Computed values

VMo2CrO6 (R3), under an applied pressure of 4 GPa
functional: r2SCAN+rVV10
volume: 9.6 Å³/atom